With r²SCAN, we obtain for Cu7AuIn (space group Imm2) a density of states within about 0.4 eV of the Fermi level of 0.293 states/eV per atom. Calculations on a slab cut parallel to the (0001) plane of Mg4PdZn2 (about 7 Å thick (on the ordered crystal's own axes), with Li for the outermost Mg) with GGA-PBEsol yield a mean distance to the nearest neighbour of 2.670 Å, a height between the outermost atoms of 5.331 Å and a distance from a replaced site to the nearest atom of the rest of the film of 2.666 Å.